Computed values

1. YbAg2P2 (P-3m1): MACE-MPA-0 (machine-learned potential) C44 26.52 GPa, νH 0.330, longitudinal acoustic velocity (polycrystalline average) 3.776 km/s, polycrystalline transverse sound velocity 1.901 km/s, ΘD (elastic) 233.2 K